DFT-PBEsol run on Rb2VF4 (I4/mmm, tetragonal) finished: formation energy = -2.64 eV per atom
r²SCAN+D3(BJ) run on InSbS3 (C2/m, monoclinic) finished: formation energy = -0.53 eV per atom
PET-MAD-S 1.6 (machine-learned potential) run on Sr2CuN2 (I4/mmm) finished: formation energy = -0.56 eV per atom
r²SCAN+D3(BJ) run on Ba3Sc4O9 (R-3) (remark: doubtful: it includes the strain energy of another functional's geometry) finished: formation energy = -3.59 eV per atom